| formula | symmetry | functional | result |
|---|---|---|---|
| CsH$_{2}$BrF$_{8}$ | C2/m, no. 12 | HSE06 | computed E$_{g}$ (direct) 5.04 eV; computed band gap with SOC 4.87 eV |
| Cs$_{5}$FeO$_{4}$ | P2$_{1}$/c, no. 14 | r²SCAN+U+rVV10 | Cs 5p PDOS per atom integrated over occupied states 5.9; centroid of the occupied Cs 5p PDOS (E$_{VBM}$ = 0) -8.70 eV; Fe 3d PDOS per atom integrated over occupied states 5.8; centroid of the occupied Fe 3d PDOS (E$_{VBM}$ = 0) -4.56 eV; O 2p PDOS per atom integrated over occupied states 5.3; centroid of the occupied O 2p PDOS (E$_{VBM}$ = 0) -1.41 eV |